compound  system  method  remark  result
W at the coincidence interface of Ir(111) with N-terminated wurtzite AlN(000-1)  one solute atom per 0.77 nm², matched at 4:3 surface cells, rotated by 30°, AlN strained by 1% and 1%  r2SCAN  this method missed its lab check; an idealized interface, with no sites tried inside the AlN; the fracture surfaces are metastable; includes a transfer of charge that parted faces wouldn't have  Rice-Wang change in work of separation per solute atom, solute on the AlN fracture surface (negative if embrittling) 0.00 eV; solute-induced change in the work of separation per unit area, with the solute left on the AlN fracture surface 0.00 J m-2
N at the Σ3 (112)[1-10] symmetric tilt grain boundary in bcc Ta  one solute atom per 0.80 nm²  PBEsol  only its sign in r2SCAN was checked against measurements  effect of solute on work of separation, per solute atom, Rice-Wang (positive = cohesion-enhancing, negative = embrittling), ground-state solute site on either fracture surface 0.14 eV
P at the Rh(111)/TiN(001) coincidence interface  one impurity atom per 1.00 nm², near-coincidence match of 16:11 surface cells, in-plane rotation 4.3°, misfit accommodated by straining TiN 2.4% and -0.8%  r2SCAN  this method missed its lab check; an idealized interface, with no sites tried inside the TiN; the host has moments that may be an artifact  Rice-Wang change in work of separation per solute atom, solute on the TiN fracture surface (negative if embrittling) 1.30 eV; solute-induced change in the work of separation per unit area, with the solute left on the TiN fracture surface 0.21 J m-2
Ru solute atom in the Σ7 (321)/[-111] symmetric tilt GB in face-centred cubic Ir  A = 0.83 nm² per solute  r2SCAN  only its sign was checked against measurements  effect of solute on work of separation, per solute atom, Rice-Wang (positive = cohesion-enhancing, negative = embrittling), ground-state solute site on either fracture surface -0.05 eV; segregation-induced change in ideal work of fracture per unit area, solute at its most stable site on either fracture surface -0.01 J m-2
V at the coincidence interface of Mo(110) with Ti-terminated TiN(111)  one solute atom per 0.98 nm², matched at 14:13 surface cells, rotated by 0.8°, TiN strained by 0.2% and -2.7%  RPBE  the same calculation in r2SCAN missed its lab check; an idealized interface, with no sites tried inside the TiN  Rice-Wang change in work of separation per solute atom, solute on the TiN fracture surface (negative if embrittling) 1.27 eV
C11b WSi2 with Ta substituted on Si sites at the (112)[1-10] symmetric tilt grain boundary  A = 0.82 nm² per solute  PBEsol  not checked against measurements  solute-induced change in the work of separation per solute atom in the Rice-Wang model, solute staying where cleavage leaves it (negative = embrittling) 0.53 eV
P substituting for Al at the coincidence interface of Al-terminated θ-CuAl2(001) with Ta-terminated WC-type TaN(0001)  one solute atom per 1.08 nm², matched at 3:15 surface cells, rotated by 15°, TaN strained by 0.1% and -3.7%  PBEsol  the same calculation in r2SCAN missed its lab check; an idealized interface, with no sites tried inside the TaN; may depend strongly on the coverage; the conductor would break within itself first; the fracture surfaces are metastable  Rice-Wang change in work of separation per solute atom, solute on the CuAl2 fracture surface (negative if embrittling) -0.81 eV
B substituting for Si at the coincidence interface of tetragonal MoSi2(110) with N-terminated wurtzite AlN(000-1)  one solute atom per 0.71 nm², matched at 4:9 surface cells, rotated by 0.1°, AlN strained by -2.8% and -3.1%  r2SCAN  this method missed its lab check; an idealized interface, with no sites tried inside the AlN; the fracture surfaces are metastable; the conductor would break within itself first  Rice-Wang change in work of separation per solute atom, solute on the MoSi2 fracture surface (negative if embrittling) -0.78 eV; solute-induced change in the work of separation per unit area, with the solute left on the MoSi2 fracture surface -0.18 J m-2
substitutional Ti on the Al site at the Al3Sc(111)/Ru(0001) coincidence interface  area per solute 0.87 nm², surface cell ratio 3:13, relative rotation 16.1°, residual Ru strain 2.7% / 2.7%  r2SCAN  this method missed its lab check; an idealized interface, with no sites tried inside the Ru; the conductor would break within itself first  Rice-Wang change in work of separation per solute atom, solute on the Al3Sc fracture surface (negative if embrittling) 0.45 eV; solute-induced change in the work of separation per unit area, with the solute left on the Al3Sc fracture surface 0.08 J m-2
Mn_Al substitutional defect at the coincidence-site interface of Al3Sc(111) and TiN(111), the latter Ti-terminated  one impurity atom per 0.87 nm², near-coincidence match of 1:4 surface cells, in-plane rotation 0°, misfit accommodated by straining TiN -3.4% and -3.4%  r2SCAN  this method missed its lab check; an idealized interface, with no sites tried inside the TiN; the conductor would break within itself first  Rice-Wang change in work of separation per solute atom, solute on the Al3Sc fracture surface (negative if embrittling) 0.13 eV; solute-induced change in the work of separation per unit area, with the solute left on the Al3Sc fracture surface 0.02 J m-2
W replacing Co at the coincident-site interface formed by Si-terminated CoSi2(111) and Ru(0001)  area per solute 0.86 nm², surface cell ratio 7:13, relative rotation 5.2°, residual Ru strain 2% / 2%  RPBE  the same calculation in r2SCAN missed its lab check; an idealized interface, with no sites tried inside the Ru; the conductor would break within itself first  Rice-Wang change in cleavage work per impurity atom (negative when embrittling), impurity left on the Ru side of the cleaved interface 2.16 eV
C54 TiSi2 with Mo substituted on Ti sites at the (131) twin boundary  areal solute density 1/0.73 nm⁻², indices referred to a cell with a < b < c  PBEsol  not checked against measurements  solute-induced change in the work of separation per solute atom in the Rice-Wang model, solute staying where cleavage leaves it (negative = embrittling) 0.45 eV
F solute at a Σ27 [1-10](115) symmetric tilt GB in FCC Cu  A = 1.00 nm² per solute  PBEsol  only its sign in r2SCAN was checked against measurements  effect of solute on work of separation, per solute atom, Rice-Wang (positive = cohesion-enhancing, negative = embrittling), ground-state solute site on either fracture surface -2.56 eV
substitutional P on a Si site at the C54 TiSi2(001)/Ti-terminated TiN(111) coincidence interface  one solute in every 1.38 nm², 7:19 surface cells coincident, 4.2° twist, TiN lattice strained by -3.1% and -3.6%, axes ordered from a (shortest) to c (longest)  PBEsol  the same calculation in r2SCAN missed its lab check; an idealized interface, with no sites tried inside the TiN; the host has moments that may be an artifact; the interface was relaxed in a higher electronic state; the conductor would break within itself first  Rice-Wang change in work of separation per solute atom, solute on the TiSi2 fracture surface (negative if embrittling) 0.42 eV
In at the coincidence boundary between Cu (001) and TiN (001)  one impurity atom per 0.83 nm², near-coincidence match of 13:9 surface cells, in-plane rotation 33.7°, misfit accommodated by straining TiN 1.5% and 1.5%  PBEsol  the same calculation in r2SCAN missed its lab check; an idealized interface, with no sites tried inside the TiN  Rice-Wang change in cleavage work per impurity atom (negative when embrittling), impurity left on the Cu side of the cleaved interface -0.58 eV
C substituting for Si at the coincidence interface of tetragonal MoSi2(110) with Ti(0001)  one solute atom per 0.71 nm², matched at 4:9 surface cells, rotated by 0.1°, Ti strained by 2.8% and 2.5%  PBEsol  the same calculation in r2SCAN missed its lab check; an idealized interface, with no sites tried inside the Ti; a lower structure may exist; a lower, rearranged form isn't counted; the conductor would break within itself first  Rice-Wang change in cleavage work per impurity atom (negative when embrittling), impurity left on the Ti side of the cleaved interface -1.02 eV